compound & case & method & remark & result \\
\hline
α-cristobalite SiO2(101) with 4.9 single silanols per nm² & reaction O-H* + BBr3 → O-BBr2* + HBr (first ligand exchange), 1.63 nm² cell & rev-vdW-DF2//r²SCAN+rVV10 & r2SCAN+rVV10 missed its lab check on barriers & activation barrier from the adsorbed state 0.29 eV; transition-state energy relative to the separated reactants -0.39 eV; E$_a$,rev (from adsorbed products) 0.65 eV; overall activation energy, largest rise from any state to a later one, with desorption included 0.38 eV \\
V_N near the Si$_3$N$_4$/Al$_{0.25}$Ga$_{0.75}$N interface on the polar faces of Al$_{0.25}$Ga$_{0.75}$N & interface 2, Al$_{0.25}$Ga$_{0.75}$N (000$\bar{1}$) (N face)/amorphous Si$_3$N$_4$, d = 1.4 Å into the Si$_3$N$_4$, site bonded to 3 Si atoms, Fermi level at the VBM of Al$_{0.25}$Ga$_{0.75}$N, against N$_2$ molecules & HISS & one site in one model; not checked against measurements & formation energy, charge state +1 -0.28 eV; formation energy, charge state 0 3.63 eV \\